Calculations on the reaction OH* + H2O2 → OOH* + H2O (surface group's replacement) on hydroxylated hexagonal La2O3(0001) surface with 10.0 OH/nm² (periodic surface cell, 1.20 nm²) with r²SCAN+rVV10 (remark: the product isn't quite the equation's) yield a length of the new La-O bond in the product of 2.58 Å.